Simulation summary

The (010) facet of Ag4PdSn (space group C2/m) (t_film = 8.5 Å) was studied in r²SCAN+SOC, where its electron work function equals 4.47 eV. Within DFT-PBEsol, the (111) surface of NiCd3 (space group Pm-3m) (4.7 Å film) (remark: doubtful) is found to have a DOS within ~0.2 eV of E_F of 0.655 states/eV per atom. Within DFT (r2SCAN), Ba2CuSn4Zn3 (space group C222) is found to have a DOS within ~0.4 eV of E_F of 0.311 states/eV per atom. The (11-20) surface of V2Mn3CoSi2 (space group R3m) (5.9 Å film) was studied in DFT (r2SCAN) (remark: doubtful), where its surface formation energy equals 2.35 J m⁻². Within r²SCAN+SOC, Ga2HfZr2 (space group P4/mbm) (remark: doubtful: it includes the strain energy of another functional's geometry) is found to have a heat of formation of -0.60 eV/atom. Within DFT-PBEsol, the Sn_Hf^{×} defect in HfNi6Sn (space group P4/mmm) (32-atom cell, chemical potentials of the pure elements) is found to have an E_form of 1.35 eV. Within SG4, the (10-10) facet of Al6Au3Sr2 (space group P-62m) (t_film = 6.9 Å) (remark: doubtful: it includes the strain energy of another functional's geometry) is found to have a surface formation energy of 1.06 J m⁻². A 2D sheet of NbRhSe2Te2 (space group Pm) (1 ML) was studied in rev-vdW-DF2, where its heat of formation equals -0.45 eV/atom. The (11-20) facet of ordered In0.5Al0.5As0.5Sb0.5 (space group P3m1) (t_film = 8.6 Å) was studied in hybrid DFT (HSE06), where its surface formation energy equals 0.42 J m⁻². Within MACE-MPA-0 (machine-learned potential), RbCrVCl6 (space group P312) is found to have a heat of formation of -1.49 eV/atom. Ca2CuAl3 (space group P63/mmc) was studied in SevenNet-l3i5 (machine-learned potential), where its lowest ω_opt(Γ) (< 0 if imaginary) equals 85.10 cm⁻¹. Within rMS-RPBEl, the Va_C^{×} defect (next to 1 Nb, 4 Ta and 1 Ti) in C4NbTa2Ti (space group P4/mmm) (32-atom cell, chemical potentials of the pure elements) (remark: doubtful: it includes the strain energy of another functional's geometry) is found to have an E_form of 0.68 eV. The Va_Zn^{×} defect (site 1 of 2) in O2SnZn (space group P-1) (calculated in a cell of 32 atoms) was studied in BEEF-vdW, where its computed largest gap near E_F equals 1.018 eV and its computed electronic gap between occupied and empty levels equals 1.018 eV. Within DFT-PBEsol, the Va_Se^{×} defect (site 3 of 3) in ordered ZnS0.25Se0.75 (space group P3m1) (32-atom cell, chemical potentials of the pure elements) is found to have an E_form of 3.54 eV. Within hybrid DFT (HSE06), a neutral Sb vacancy in ZrNbSb (space group Pnma) (24-atom cell, from the pure elements) (remark: doubtful: it includes the strain energy of another functional's geometry) is found to have an E_form of 4.62 eV. The (100) facet of Ge2HfTa2 (space group P4/mbm) (t_film = 10.4 Å) was studied in DFT (LDA), where its DOS within ~0.2 eV of E_F equals 0.687 states/eV per atom. The Ca_Mg defect (next to 1 Bi, 1 In and 10 Mg) in BiInMg14 (space group P-6m2) (substituted fraction x = 1/42) was studied in hybrid DFT (HSE06), where its DOS within ~0.4 eV of E_F equals 0.358 states/eV per atom. K3NbO2S2 (space group Fmm2) was studied in DFT-PBEsol, where its hole conductivity effective mass (directional harmonic mean) equals 1.863 m_e, its polycrystalline shear modulus in the Voigt-Reuss-Hill approximation equals 8.81 GPa, its Hill Young's modulus E_H equals 22.37 GPa, its Hill-averaged Poisson ratio equals 0.270 and its longitudinal wave speed c_L in a polycrystal equals 3.413 km/s. Within rVV10, a sheet of CdI2 (space group R-3m) (2 layers) is found to have a VBM depth below vacuum of 6.38 eV. In substituting for Zn in Ba2ZnBi2 (space group C2/c) (1 in 6) was studied in PET-OMat-S (machine-learned potential), where its ΔE_sub equals 0.36 eV. Within DFT (r2SCAN), the Va_Al^{×} defect (site 2 of 3) in Al8CoHf2 (space group P4/mmm) (33-atom cell, chemical potentials of the pure elements) is found to have an E_form of 1.55 eV. Within DFT (r2SCAN), FeMn4Ni4Pt (space group P4/m) is found to have a lowest ω_opt(Γ) (< 0 if imaginary) of 91.04 cm⁻¹. In experiments on LaMg3 (Fm-3m), the band gap is 0 eV (a metal, no gap). LaMg3 (space group P6_3/mmc) was studied in sX-LDA, where its computed band gap E_g equals 0.00 eV. AgAu3O4 (space group P-1) was studied in DFT (r2SCAN), where its average volume per atom equals 15.7 A^3/atom.